Computed values

Within r2SCAN+rVV10, SnCl4 adsorbed at the hydroxylated (001) surface of anatase TiO2, with a terminal OH density of 4.7 nm⁻² (not dissociated, surface concentration 0.78E14 cm-2) (remark: the real surface's reconstruction is left out) is found to have a shortest Sn(adsorbate)-O(surface) bond length of 2.22 Å, a shortest O-H···Cl hydrogen bond length, from surface H to acceptor Cl of 2.24 Å and a largest change in Sn-Cl bond length on adsorption of 0.055 Å.